β-Si₃N₄ (0001) facet functionalized with NH₂ at 6.0/nm² and NH at 6.0/nm², surface N atom (bonded to 2 Si, and to Hf of the adsorbate; 1.5 Å below the adsorbate-free surface's top heavy atom) beside the adsorbed product of the step N-HfCl3* + NH3 → N-HfCl2(NH2)* + HCl (earlier: HfCl4 binds at N-H and loses Cl as HCl), coverage = 0.67/nm2
functional: r2SCAN on r2SCAN+rVV10 geometries
remark: the product may have lower forms
Bader charge of N (ground state): -2.13 e
Bader charge of N (with the core hole, counting its charge): -1.62 e